Relaxed structures from a DFT study of MoO2Cl2 adsorbed on bare Ge(111), with adatoms and rest atoms (2×2)

They can include metastable forms and reference structures, such as a clean host or a free molecule. Learned potentials proposed many of the starting structures, and made any amorphous part.

A slab (Cl2Ge75H12MoO2), relaxed in r2SCAN+rVV10 with the first 36 atoms held:
92
Lattice="13.8561 0 0 -6.928 11.9997 0 0 0 31" pbc="T T F"
H 0.021 0.011 5.003
H 6.934 0.01 5
H 3.463 1.998 5.003
H 10.391 2.024 5.003
H 0.006 4.01 5
H 6.949 4.011 5.003
H 3.463 6.024 5.003
H 10.391 5.998 5.003
H 0.021 8.011 5.003
H 6.934 8.01 5
H -3.465 10.024 5.003
H 3.463 9.998 5.003
Ge 0 0 6.544
Ge 6.928 0 6.544
Ge 3.464 2 6.544
Ge 10.392 2 6.544
Ge 0 4 6.544
Ge 6.928 4 6.544
Ge -3.464 6 6.544
Ge 3.464 6 6.544
Ge 0 8 6.544
Ge 6.928 8 6.544
Ge -3.464 10 6.544
Ge 3.464 10 6.544
Ge 4.619 0 7.36
Ge 11.547 0 7.36
Ge 1.155 2 7.36
Ge 8.083 2 7.36
Ge -2.309 4 7.36
Ge 4.619 4 7.36
Ge 1.155 6 7.36
Ge 8.083 6 7.36
Ge -2.309 8 7.36
Ge 4.619 8 7.36
Ge -5.773 10 7.36
Ge 1.155 10 7.36
Ge 4.685 0.003 9.791
Ge 8.048 1.939 9.789
Ge 1.147 2.034 9.785
Ge -2.241 4.035 9.775
Ge 4.637 4.008 9.832
Ge 1.126 5.944 9.801
Ge 8.043 6.084 9.802
Ge 4.713 8.026 9.814
Ge 8.07 9.963 9.803
Ge 1.105 10.067 9.797
Ge 4.601 11.965 9.81
Ge -2.309 8 9.855
Ge 9.235 4.008 10.236
Ge 2.32 8.013 10.254
Ge -4.593 11.996 10.378
Ge 12.666 1.983 10.549
Ge 5.774 2.014 10.713
Ge 2.334 3.994 10.685
Ge 5.763 5.998 10.743
Ge -1.171 9.99 10.74
Ge 2.317 11.998 10.721
Ge -1.148 6.014 10.762
Ge -4.602 8.013 10.754
Ge 5.797 10.038 10.774
Ge 9.167 4.067 12.62
Ge 2.298 8.032 12.642
Ge 2.353 0.009 12.749
Ge 12.585 2.094 12.971
Ge 5.882 1.885 13.201
Ge 2.262 3.998 13.174
Ge -1.125 10.141 13.247
Ge 2.104 11.986 13.222
Ge -1.112 5.928 13.298
Ge 5.83 6.18 13.255
Ge 9.069 8.022 13.271
Ge 5.844 9.916 13.319
Ge 0.06 0.163 13.656
Ge 10.238 2.104 13.728
Ge 3.492 1.944 13.829
Ge 7.001 4.034 13.783
Ge 10.301 5.914 13.828
Ge 3.388 6.128 13.802
Ge 0.108 8.038 13.825
Ge 3.395 9.928 13.808
Ge -3.542 10.096 13.939
Ge -0.023 3.855 14.052
Ge 6.898 0.007 14.468
Ge 6.922 8.017 14.523
Ge 9.231 3.975 15.22
Ge 2.298 8.01 15.248
O 0.778 0.881 15.307
Ge 2.632 0.359 15.656
Mo 0.327 2.633 16.328
O -1.203 2.443 16.93
Cl 1.111 4.792 16.881
Cl 2.079 1.725 17.675

A slab (Cl2Ge75H12MoO2), relaxed in r2SCAN+rVV10 with the first 36 atoms held:
92
Lattice="13.8561 0 0 -6.928 11.9997 0 0 0 31" pbc="T T F"
H 0.021 0.011 5.003
H 6.934 0.01 5
H 3.463 1.998 5.003
H 10.391 2.024 5.003
H 0.006 4.01 5
H 6.949 4.011 5.003
H 3.463 6.024 5.003
H 10.391 5.998 5.003
H 0.021 8.011 5.003
H 6.934 8.01 5
H -3.465 10.024 5.003
H 3.463 9.998 5.003
Ge 0 0 6.544
Ge 6.928 0 6.544
Ge 3.464 2 6.544
Ge 10.392 2 6.544
Ge 0 4 6.544
Ge 6.928 4 6.544
Ge -3.464 6 6.544
Ge 3.464 6 6.544
Ge 0 8 6.544
Ge 6.928 8 6.544
Ge -3.464 10 6.544
Ge 3.464 10 6.544
Ge 4.619 0 7.36
Ge 11.547 0 7.36
Ge 1.155 2 7.36
Ge 8.083 2 7.36
Ge -2.309 4 7.36
Ge 4.619 4 7.36
Ge 1.155 6 7.36
Ge 8.083 6 7.36
Ge -2.309 8 7.36
Ge 4.619 8 7.36
Ge -5.773 10 7.36
Ge 1.155 10 7.36
Ge 4.647 0.006 9.803
Ge 11.56 0.003 9.822
Ge 8.051 1.939 9.783
Ge 1.149 2.055 9.799
Ge -2.233 4.023 9.789
Ge 4.62 4.009 9.839
Ge 1.129 5.919 9.803
Ge 8.056 6.088 9.803
Ge -2.313 7.995 9.833
Ge 4.695 7.985 9.79
Ge 8.075 9.956 9.801
Ge 1.121 10.065 9.782
Ge 9.238 4.006 10.233
Ge 2.309 7.996 10.235
Ge 2.281 0.005 10.43
Ge 9.264 0.001 10.68
Ge -1.148 1.999 10.679
Ge 5.772 2.01 10.685
Ge -1.151 6.022 10.737
Ge 5.776 5.984 10.741
Ge -1.164 9.992 10.669
Ge 5.777 10.005 10.683
Ge 2.339 3.99 10.768
Ge -4.592 8.018 10.765
Ge 9.212 4.097 12.613
Ge 2.295 7.968 12.617
Ge 2.292 0.019 12.838
Ge -1.15 10.042 13.139
Ge 9.2 0.019 13.161
Ge 5.787 1.978 13.165
Ge -1.135 2.205 13.191
Ge -1.072 5.849 13.241
Ge 5.852 6.173 13.25
Ge 5.784 9.816 13.197
Ge 2.198 3.97 13.288
Ge 9.117 8.05 13.283
Ge 13.775 0.009 13.402
Ge 10.309 2.157 13.736
Ge 7.036 4.04 13.785
Ge 10.347 5.937 13.801
Ge 3.411 6.098 13.788
Ge 0.1 7.984 13.764
Ge 3.375 9.883 13.783
Ge -3.493 10.125 13.947
Ge 6.943 0.001 14.032
Ge 3.446 1.89 13.974
Ge 0.015 3.99 14.486
Ge 6.942 8.029 14.49
Ge 9.249 3.994 15.219
Ge 2.271 8.02 15.223
Ge -3.703 11.988 15.822
O -1.93 11.892 16.294
Cl 8.971 0.513 16.556
Mo -0.167 11.678 16.679
O 0.093 10.03 16.8
Cl 6.611 0.78 18.701

A slab (Cl2Ge75H12MoO2), relaxed in r2SCAN+rVV10 with the first 36 atoms held:
92
Lattice="13.8561 0 0 -6.928 11.9997 0 0 0 31" pbc="T T F"
H 0.021 0.011 5.003
H 6.934 0.01 5
H 3.463 1.998 5.003
H 10.391 2.024 5.003
H 0.006 4.01 5
H 6.949 4.011 5.003
H 3.463 6.024 5.003
H 10.391 5.998 5.003
H 0.021 8.011 5.003
H 6.934 8.01 5
H -3.465 10.024 5.003
H 3.463 9.998 5.003
Ge 0 0 6.544
Ge 6.928 0 6.544
Ge 3.464 2 6.544
Ge 10.392 2 6.544
Ge 0 4 6.544
Ge 6.928 4 6.544
Ge -3.464 6 6.544
Ge 3.464 6 6.544
Ge 0 8 6.544
Ge 6.928 8 6.544
Ge -3.464 10 6.544
Ge 3.464 10 6.544
Ge 4.619 0 7.36
Ge 11.547 0 7.36
Ge 1.155 2 7.36
Ge 8.083 2 7.36
Ge -2.309 4 7.36
Ge 4.619 4 7.36
Ge 1.155 6 7.36
Ge 8.083 6 7.36
Ge -2.309 8 7.36
Ge 4.619 8 7.36
Ge -5.773 10 7.36
Ge 1.155 10 7.36
Ge 4.665 0.011 9.804
Ge 11.546 0.001 9.838
Ge 8.032 1.934 9.804
Ge 1.139 2.041 9.797
Ge -2.236 4.016 9.78
Ge 4.628 4.007 9.838
Ge 1.116 5.945 9.782
Ge 8.04 6.068 9.787
Ge -2.305 8.004 9.828
Ge 4.709 8.016 9.805
Ge 8.058 9.965 9.804
Ge 1.131 10.077 9.784
Ge 9.234 4.003 10.233
Ge 2.313 8.006 10.233
Ge -4.619 11.998 10.43
Ge 9.256 0.006 10.737
Ge 12.693 2.002 10.666
Ge 2.323 4.01 10.677
Ge -1.16 6.018 10.719
Ge 5.768 5.992 10.738
Ge -4.609 7.995 10.692
Ge -1.143 9.995 10.679
Ge 5.75 2.013 10.758
Ge 5.782 10.032 10.76
Ge 9.233 3.95 12.615
Ge 2.385 7.982 12.615
Ge -4.574 11.952 12.83
Ge -1.112 2.172 13.133
Ge 2.158 4.039 13.145
Ge -1.046 5.831 13.217
Ge 5.892 6.148 13.246
Ge 9.099 7.907 13.177
Ge -0.971 10.079 13.156
Ge 2.136 11.98 13.244
Ge 5.873 1.864 13.285
Ge 5.854 9.856 13.293
Ge -3.386 9.912 13.632
Ge 0.158 7.951 13.742
Ge 0.036 0.071 13.757
Ge 3.403 1.988 13.792
Ge 10.336 2.062 13.762
Ge 7.055 4 13.793
Ge 10.368 5.853 13.752
Ge 3.451 6.078 13.764
Ge 3.411 9.896 13.798
Ge 0.034 3.949 14.426
Ge 6.987 7.995 14.51
Ge -0.014 11.95 14.499
Ge 9.273 3.991 15.203
Ge 2.308 7.97 15.203
Ge 1.772 0.967 15.473
O -3.525 10.242 15.467
Mo -4.115 11.084 16.949
O -5.421 10.222 17.526
Cl 2.139 1.273 17.879
Cl -2.286 11.21 18.306

A slab (Cl2Ge75H12MoO2), relaxed in r2SCAN+rVV10 with the first 36 atoms held:
92
Lattice="13.8561 0 0 -6.928 11.9997 0 0 0 31" pbc="T T F"
H 0.021 0.011 5.003
H 6.934 0.01 5
H 3.463 1.998 5.003
H 10.391 2.024 5.003
H 0.006 4.01 5
H 6.949 4.011 5.003
H 3.463 6.024 5.003
H 10.391 5.998 5.003
H 0.021 8.011 5.003
H 6.934 8.01 5
H -3.465 10.024 5.003
H 3.463 9.998 5.003
Ge 0 0 6.544
Ge 6.928 0 6.544
Ge 3.464 2 6.544
Ge 10.392 2 6.544
Ge 0 4 6.544
Ge 6.928 4 6.544
Ge -3.464 6 6.544
Ge 3.464 6 6.544
Ge 0 8 6.544
Ge 6.928 8 6.544
Ge -3.464 10 6.544
Ge 3.464 10 6.544
Ge 4.619 0 7.36
Ge 11.547 0 7.36
Ge 1.155 2 7.36
Ge 8.083 2 7.36
Ge -2.309 4 7.36
Ge 4.619 4 7.36
Ge 1.155 6 7.36
Ge 8.083 6 7.36
Ge -2.309 8 7.36
Ge 4.619 8 7.36
Ge -5.773 10 7.36
Ge 1.155 10 7.36
Ge 4.669 0 9.803
Ge 11.546 0.009 9.838
Ge 8.054 1.931 9.787
Ge 1.132 2.039 9.804
Ge -2.22 3.993 9.804
Ge 4.623 4.006 9.828
Ge 1.108 5.945 9.783
Ge 8.042 6.06 9.78
Ge -2.301 8.004 9.838
Ge 4.694 7.999 9.782
Ge 8.064 9.97 9.797
Ge 1.105 10.074 9.805
Ge 9.241 3.997 10.233
Ge 2.307 8.002 10.234
Ge 2.318 0.004 10.432
Ge 9.255 0.002 10.739
Ge 5.78 2.014 10.691
Ge 2.316 4.016 10.678
Ge -1.163 6.016 10.736
Ge 5.767 5.991 10.718
Ge -4.608 7.995 10.667
Ge 5.765 10.011 10.678
Ge 12.71 1.977 10.759
Ge -1.179 9.995 10.759
Ge 9.315 4.037 12.615
Ge 2.319 8.092 12.615
Ge 2.35 0.074 12.831
Ge 9.08 7.961 13.133
Ge 5.836 9.859 13.147
Ge 9.063 0.039 13.247
Ge 5.943 1.936 13.175
Ge 2.162 4.132 13.153
Ge -1.03 5.871 13.243
Ge 5.882 6.181 13.215
Ge -1.071 2.158 13.286
Ge -1.055 10.147 13.291
Ge 3.518 2.126 13.631
Ge 7.089 4.059 13.745
Ge 3.441 6.169 13.742
Ge 10.341 2.117 13.794
Ge 10.385 5.933 13.765
Ge 0.138 8.014 13.792
Ge -3.53 10.003 13.759
Ge 3.421 9.963 13.771
Ge -6.867 11.959 13.792
Ge 6.966 8.057 14.426
Ge 6.913 0.059 14.508
Ge 0.062 4.019 14.498
Ge 9.24 4.042 15.203
Ge 2.348 8.02 15.204
O 3.297 1.841 15.464
Ge -5.168 11.063 15.474
Mo 2.867 0.908 16.947
O 4.269 0.214 17.524
Cl -5.614 11.227 17.88
Cl 1.842 2.429 18.303

A slab (Cl2Ge75H12MoO2), relaxed in r2SCAN+rVV10 with the first 36 atoms held:
92
Lattice="13.8561 0 0 -6.928 11.9997 0 0 0 31" pbc="T T F"
H 0.021 0.011 5.003
H 6.934 0.01 5
H 3.463 1.998 5.003
H 10.391 2.024 5.003
H 0.006 4.01 5
H 6.949 4.011 5.003
H 3.463 6.024 5.003
H 10.391 5.998 5.003
H 0.021 8.011 5.003
H 6.934 8.01 5
H -3.465 10.024 5.003
H 3.463 9.998 5.003
Ge 0 0 6.544
Ge 6.928 0 6.544
Ge 3.464 2 6.544
Ge 10.392 2 6.544
Ge 0 4 6.544
Ge 6.928 4 6.544
Ge -3.464 6 6.544
Ge 3.464 6 6.544
Ge 0 8 6.544
Ge 6.928 8 6.544
Ge -3.464 10 6.544
Ge 3.464 10 6.544
Ge 4.619 0 7.36
Ge 11.547 0 7.36
Ge 1.155 2 7.36
Ge 8.083 2 7.36
Ge -2.309 4 7.36
Ge 4.619 4 7.36
Ge 1.155 6 7.36
Ge 8.083 6 7.36
Ge -2.309 8 7.36
Ge 4.619 8 7.36
Ge -5.773 10 7.36
Ge 1.155 10 7.36
Ge 4.668 0.007 9.804
Ge 8.037 1.934 9.793
Ge 1.157 2.022 9.793
Ge -2.246 4.034 9.772
Ge 4.638 4.005 9.831
Ge 1.128 5.946 9.794
Ge 8.036 6.075 9.792
Ge -2.312 8.008 9.841
Ge 4.718 8.028 9.816
Ge 8.075 9.978 9.815
Ge 1.113 10.069 9.79
Ge 4.6 11.963 9.809
Ge 9.228 4.003 10.225
Ge 2.322 8.014 10.245
Ge 12.671 1.981 10.531
Ge -4.597 11.996 10.482
Ge 9.247 0 10.723
Ge 5.766 2.012 10.733
Ge 2.334 3.997 10.67
Ge -1.153 6.022 10.73
Ge 5.762 5.995 10.743
Ge -4.611 8.001 10.719
Ge -1.161 9.994 10.718
Ge 5.8 10.043 10.784
Ge 9.169 4.027 12.609
Ge 2.337 8.022 12.632
Ge 2.401 0.02 12.885
Ge 12.585 2.07 12.949
Ge 2.304 3.988 13.147
Ge 5.85 1.884 13.229
Ge -1.124 5.954 13.249
Ge 9.082 7.982 13.215
Ge -1.081 10.12 13.214
Ge 2.102 11.977 13.225
Ge 5.85 6.173 13.256
Ge 5.853 9.926 13.337
Ge 0.072 0.179 13.717
Ge 10.244 2.088 13.729
Ge 7.01 4.019 13.782
Ge 10.301 5.889 13.798
Ge 3.409 6.121 13.795
Ge 0.137 8.027 13.802
Ge 3.401 9.924 13.807
Ge -3.475 9.988 13.848
Ge -0.014 3.887 13.922
Ge 3.49 1.985 13.988
Ge 6.953 8.016 14.507
Ge -0.036 11.996 14.469
Ge 9.244 3.975 15.214
Ge 2.299 8 15.24
O 0.661 1.002 15.399
Ge 2.508 0.521 15.88
Mo 0.131 2.802 16.271
O -1.455 2.606 16.719
Cl 0.699 4.988 16.87
Cl 1.953 2.089 17.731
